r²SCAN+rVV10 predicts that tetragonal PbTiO4 (space group P4/n) has a crystallographic density D_x of 5.88 g/cm³, an energy relative to the most stable decomposition products of 156 meV/atom and an atomisation energy per atom of 5.28 eV atom⁻¹.
r²SCAN gives orthorhombic Mg2Rh3P (space group Cmmm) (NSP calculation) a crystallographic density D_x of 7.78 g/cm³, an atomisation energy per atom of 4.47 eV atom⁻¹ and a DOS at the Fermi level of 0.394 per eV per atom.
r²SCAN predicts that rhombohedral LaGd2Ni9 (space group R-3m) has a crystallographic density D_x of 9.34 g/cm³, an energy relative to the most stable decomposition products of 5 meV/atom, an atomisation energy per atom of 4.79 eV atom⁻¹ and a DOS at the Fermi level of 0.77 per eV per atom.
r²SCAN gives triclinic Zn16AuSi15O48 (space group P1) a crystallographic density D_x of 4.51 g/cm³, an energy relative to the most stable decomposition products of 68 meV/atom and an atomisation energy per atom of 5.23 eV atom⁻¹.
r²SCAN predicts that rhombohedral PrCo12B6 (space group R-3m) has a crystallographic density D_x of 8.03 g/cm³, an energy relative to the most stable decomposition products of -5 meV/atom and a DOS at the Fermi level of 0.54 per eV per atom.
GGA-PBEsol predicts that monoclinic HfZr2C2 (space group C2/m) has a crystallographic density D_x of 8.49 g/cm³, an energy relative to the most stable decomposition products of 3 meV/atom and a DOS at the Fermi level of 0.38 per eV per atom.
r²SCAN gives tetragonal Ti5Co2Zn4 (space group I4/mmm) a crystallographic density D_x of 6.41 g/cm³, an energy relative to the most stable decomposition products of 45 meV/atom, an atomisation energy per atom of 3.80 eV atom⁻¹ and a DOS at the Fermi level of 0.43 per eV per atom.
r²SCAN+rVV10 predicts that trigonal Pt3Sb4Te2 (space group P31m) has a crystallographic density D_x of 10.19 g/cm³, an energy relative to the most stable decomposition products of 116 meV/atom, an atomisation energy per atom of 4.22 eV atom⁻¹ and a DOS at the Fermi level of 0.38 per eV per atom.
r²SCAN predicts that trigonal NiRh2F9 (space group P321) has a crystallographic density D_x of 4.84 g/cm³, an energy relative to the most stable decomposition products of 57 meV/atom, an atomisation energy per atom of 3.79 eV atom⁻¹ and a DOS at the Fermi level of 0.39 per eV per atom.
r²SCAN predicts that monoclinic In3Se2S2 (space group C2/m) has a crystallographic density D_x of 5.60 g/cm³, an energy relative to the most stable decomposition products of 54 meV/atom, an atomisation energy per atom of 3.27 eV atom⁻¹ and a DOS at the Fermi level of 0.17 per eV per atom.
GGA-PBEsol predicts that orthorhombic ScTi2Sn (space group Cmcm) has a crystallographic density D_x of 5.42 g/cm³, an energy relative to the most stable decomposition products of 3 meV/atom and a DOS at the Fermi level of 0.78 per eV per atom.
GGA-PBEsol predicts that cubic Sc31ZrAg32 (space group Im-3m) has a crystallographic density D_x of 6.61 g/cm³, an energy relative to the most stable decomposition products of 8 meV/atom and a DOS at the Fermi level of 0.83 per eV per atom.